Calculated properties

Task: estimate the DFT-LDA result for As4 I1 K1 O6 (P6/mmm, #191) (remark: without LO-TO splitting).
Answer: top zone-centre optical mode 760 cm^-1

Q: What does DFT (PBE) give for H2 K2 O1 S1 (Pm, #6)?
A: The me* is 0.46 mₑ.

Q: What does revPBE give for Pb3Ti2SiO9 (P4/mmm)?
A: The calculated Eg (direct) is 1.244 eV.

Q: What does DFT (PBEsol) give for ordered AlAs0.4Sb0.6 (I-4m2, #119)?
A: The bulk modulus B is 60 GPa.